Computed values

r2SCAN run on MgCuF6 (R-3) finished: average volume per atom = 11.3 Å³/atom